DFT results

Q: What does r2SCAN give for the (0001) surface of Er3Pt2 in R-3?
A: The electron work function is 3.4 eV.

Q: What does r2SCAN give for the (001) surface of ZrSiTe in I4/mmm?
A: The electron work function is 4.9 eV.